cubic Sr6Ge2NF [No. 225] | r2SCAN+rVV10 | electric field gradient (EFG) V_zz at fluorine nuclei: 0.00 ×10²¹ V/m²
orthorhombic Ca3GaGe2 [No. 62] | DFT-r2SCAN | electric field gradient (EFG) V_zz at gallium nuclei: 1.50 ×10²¹ V/m² | asymmetry parameter η of the Ga EFG tensor: 0.47 | magnitude of e²qQ/h at the Ga site: 6.21 MHz | highest Ga NQR frequency: 3.22 MHz
monoclinic K5BiO5 [No. 15] | DFT-r2SCAN | electric field gradient (EFG) V_zz at bismuth nuclei: -7.74 ×10²¹ V/m² | asymmetry parameter η of the Bi EFG tensor: 0.65 | magnitude of e²qQ/h at the Bi site: 79.0 MHz | highest Bi NQR frequency: 12.7 MHz
rhombohedral ZrNb7 [No. 166] | DFT-r2SCAN | electric field gradient (EFG) V_zz at zirconium nuclei: 3.03 ×10²¹ V/m² | asymmetry parameter η of the Zr EFG tensor: 0.00 | magnitude of e²qQ/h at the Zr site: 12.9 MHz | highest Zr NQR frequency: 3.87 MHz
orthorhombic Mg3Pd3Sn [No. 65] | DFT-r2SCAN | electric field gradient (EFG) V_zz at tin nuclei: -7.57 ×10²¹ V/m² | asymmetry parameter η of the Sn EFG tensor: 0.51
tetragonal Mn2Rh5CuB2 [No. 127] | DFT-r2SCAN | electric field gradient (EFG) V_zz at manganese nuclei: -1.56 ×10²¹ V/m² | asymmetry parameter η of the Mn EFG tensor: 0.54 | magnitude of e²qQ/h at the Mn site: 12.4 MHz | highest Mn NQR frequency: 3.55 MHz | electric field gradient (EFG) V_zz at copper nuclei: -0.40 ×10²¹ V/m² | asymmetry parameter η of the Cu EFG tensor: 0.10
rhombohedral K2Ti(OH)6 [No. 148] | r2SCAN+rVV10 | electric field gradient (EFG) V_zz at hydrogen nuclei: 4.42 ×10²¹ V/m² | asymmetry parameter η of the H EFG tensor: 0.03 | magnitude of e²qQ/h at the H site: 0.305 MHz | highest H NQR frequency: 0.231 MHz
rhombohedral CdNi2TeO6 [No. 146] | r2SCAN+U | electric field gradient (EFG) V_zz at cadmium nuclei: 7.02 ×10²¹ V/m² | asymmetry parameter η of the Cd EFG tensor: 0.00 | electric field gradient (EFG) V_zz at tellurium nuclei: 1.37 ×10²¹ V/m² | asymmetry parameter η of the Te EFG tensor: 0.00
Ca2RhGa [P21/m] | DFT-r2SCAN | electric field gradient (EFG) V_zz at rhodium nuclei: 3.92 ×10²¹ V/m² | asymmetry parameter η of the Rh EFG tensor: 0.76 | electric field gradient (EFG) V_zz at gallium nuclei: 10.7 ×10²¹ V/m² | asymmetry parameter η of the Ga EFG tensor: 0.26 | magnitude of e²qQ/h at the Ga site: 44.4 MHz | highest Ga NQR frequency: 22.5 MHz
cubic TmBe13 [No. 226] | DFT-r2SCAN | electric field gradient (EFG) V_zz at thulium nuclei: 0.00 ×10²¹ V/m²
trigonal Pt6AgZn10 [No. 162] | DFT-r2SCAN | electric field gradient (EFG) V_zz at silver nuclei: 7.90 ×10²¹ V/m² | asymmetry parameter η of the Ag EFG tensor: 0.00
monoclinic NbMn2P12 [No. 15] | DFT-r2SCAN | electric field gradient (EFG) V_zz at niobium nuclei: 2.10 ×10²¹ V/m² | asymmetry parameter η of the Nb EFG tensor: 0.29 | magnitude of e²qQ/h at the Nb site: 16.2 MHz | highest Nb NQR frequency: 2.69 MHz | electric field gradient (EFG) V_zz at manganese nuclei: -4.94 ×10²¹ V/m² | asymmetry parameter η of the Mn EFG tensor: 0.94
tetragonal Mg2Ir2PdZn5 [No. 127] | DFT-r2SCAN | electric field gradient (EFG) V_zz at magnesium nuclei: -4.13 ×10²¹ V/m² | asymmetry parameter η of the Mg EFG tensor: 0.77 | magnitude of e²qQ/h at the Mg site: 19.9 MHz | highest Mg NQR frequency: 5.46 MHz | electric field gradient (EFG) V_zz at palladium nuclei: 1.55 ×10²¹ V/m² | asymmetry parameter η of the Pd EFG tensor: 0.00
monoclinic MnRuP [No. 14] | DFT-r2SCAN | electric field gradient (EFG) V_zz at manganese nuclei: 1.71 ×10²¹ V/m² | asymmetry parameter η of the Mn EFG tensor: 0.88 | magnitude of e²qQ/h at the Mn site: 13.6 MHz | highest Mn NQR frequency: 3.68 MHz | electric field gradient (EFG) V_zz at ruthenium nuclei: -2.40 ×10²¹ V/m² | asymmetry parameter η of the Ru EFG tensor: 0.73
tetragonal La2Ni4Ge3Si [No. 115] | DFT-r2SCAN | electric field gradient (EFG) V_zz at lanthanum nuclei: 3.28 ×10²¹ V/m² | asymmetry parameter η of the La EFG tensor: 0.25 | magnitude of e²qQ/h at the La site: 16.3 MHz | highest La NQR frequency: 3.48 MHz | electric field gradient (EFG) V_zz at silicon nuclei: -3.97 ×10²¹ V/m² | asymmetry parameter η of the Si EFG tensor: 0.00
monoclinic TlBi(CO3)2 [No. 15] | DFT-r2SCAN | electric field gradient (EFG) V_zz at carbon nuclei: 3.73 ×10²¹ V/m² | asymmetry parameter η of the C EFG tensor: 0.41